First-principles data

With HSE06, we obtain for a F substitutional on Se in ordered Sc2Se0.5S2.5 [C2/m] a transition level above valence band (+1/0) of 0.97 eV and a transition level below conduction band (+1/0) of 0.02 eV.

Calculations on a vacant O site neighboring a Sc substitutional on Ce in ceria (CeO2) with r2SCAN yield a transition level above valence band (+2/+1) of 0.02 eV.

Calculations on Tl on Pb's site in tetragonal PbTiO3 [P4mm] with HSE06 yield a transition level above valence band (+1/-1) of 0.73 eV and a transition level below conduction band (+1/-1) of 2.39 eV.

With r2SCAN with HSE06 band edges, we obtain for an Al substitutional on Hf in monoclinic HfO2 a transition level above valence band (0/-1) of 1.16 eV and a transition level below conduction band (0/-1) of 4.53 eV.

Calculations on a vacant Cl site in ClOSc [Pmmn] with r2SCAN+rVV10 with HSE06 band edges (remark: further charges may be stable) yield a transition level above valence band (+1/0) of 4.49 eV and a transition level below conduction band (+1/0) of 1.51 eV.

With r2SCAN, we obtain for a Si substitutional on Zr neighboring a La substitutional on Zr in monoclinic O2Zr a transition level above valence band (0/-1) of 0.59 eV.

With r2SCAN with HSE06 band edges, we obtain for Mg on Ga's site in Ba2MgGa2P4 [C2/m] a transition level above valence band (+1/-1) of 0.58 eV and a transition level below conduction band (+1/-1) of 0.33 eV.

Calculations on H at an interstitial site in Nb2O4Sr [Pbcm] with DD-RSH-CAM yield a transition level above valence band (+1/-1) of 0.53 eV and a transition level below conduction band (+1/-1) of 1.52 eV.